{"compound": "Fe3PdPt2", "space_group": "Imma", "method": "DFT-r2SCAN", "computed band gap with spin-orbit coupling [eV]": 0.00}
{"compound": "NiSnS", "space_group": "Pca21", "method": "DFT-HSE06", "computed band gap with spin-orbit coupling [eV]": 0.00}
{"compound": "Rb5Pu2F12", "space_group": "C2/m", "method": "r2SCAN+U", "computed band gap with spin-orbit coupling [eV]": 0.00}
{"compound": "AuSb2As", "space_group": "Pmm2", "method": "DFT-HSE06", "computed band gap with spin-orbit coupling [eV]": 0.00}
{"compound": "Li6Bi2O7", "space_group": "P21/c", "method": "DFT-HSE06", "computed band gap with spin-orbit coupling [eV]": 0.00}
{"compound": "RhPtCuSn", "space_group": "F-43m", "method": "DFT-r2SCAN", "computed band gap with spin-orbit coupling [eV]": 0.00}
{"compound": "K4Pu3ZrO12", "space_group": "Im-3m", "method": "DFT-r2SCAN", "computed band gap with spin-orbit coupling [eV]": 0.70}
{"compound": "Ta4Nb2C3P3", "space_group": "C2/c", "method": "DFT-r2SCAN", "computed band gap with spin-orbit coupling [eV]": 0.00}
{"compound": "MgPt5Te", "space_group": "P4/mmm", "method": "DFT-HSE06", "computed band gap with spin-orbit coupling [eV]": 0.00}
{"compound": "Ca2Zn3Al4Sn", "space_group": "P-4m2", "method": "DFT-r2SCAN", "computed band gap with spin-orbit coupling [eV]": 0.00}
{"compound": "La6Sn2Te3Se", "space_group": "C2/m", "method": "DFT-HSE06", "computed band gap with spin-orbit coupling [eV]": 0.00}
{"compound": "CrRh2Ir", "space_group": "Ama2", "method": "DFT-r2SCAN", "computed band gap with spin-orbit coupling [eV]": 0.00}
{"compound": "La3PTe2", "space_group": "P-3m1", "method": "DFT-HSE06", "computed band gap with spin-orbit coupling [eV]": 0.00}
{"compound": "Y6Bi5Se", "space_group": "C2/m", "method": "r2SCAN+rVV10", "computed band gap with spin-orbit coupling [eV]": 0.00}
{"compound": "UNpIr6", "space_group": "P4/mmm", "method": "DFT-r2SCAN", "computed band gap with spin-orbit coupling [eV]": 0.00}
{"compound": "Cu2Au4Ge", "space_group": "Cmmm", "method": "DFT-r2SCAN", "computed band gap with spin-orbit coupling [eV]": 0.00}
{"compound": "Y4GeBiSe2", "space_group": "P2/m", "method": "r2SCAN+rVV10", "computed band gap with spin-orbit coupling [eV]": 0.00}
{"compound": "Ni5In3Sn2", "space_group": "Cmcm", "method": "DFT-r2SCAN", "computed band gap with spin-orbit coupling [eV]": 0.00}
{"compound": "As10Te3", "space_group": "R-3m", "method": "DFT-HSE06", "computed band gap with spin-orbit coupling [eV]": 0.00}
{"compound": "AlTa2Te4", "space_group": "P21/c", "method": "r2SCAN+rVV10", "computed band gap with spin-orbit coupling [eV]": 0.00}
{"compound": "HfPdAg", "space_group": "C2/m", "method": "DFT-r2SCAN", "computed band gap with spin-orbit coupling [eV]": 0.00}
{"compound": "Zr3Ir2AuZn3", "space_group": "P-62m", "method": "DFT-r2SCAN", "computed band gap with spin-orbit coupling [eV]": 0.00}
{"compound": "Sc4InN3", "space_group": "P63/mmc", "method": "DFT-HSE06", "computed band gap with spin-orbit coupling [eV]": 0.00}
{"compound": "CuAu4Ga", "space_group": "Cmmm", "method": "DFT-r2SCAN", "computed band gap with spin-orbit coupling [eV]": 0.00}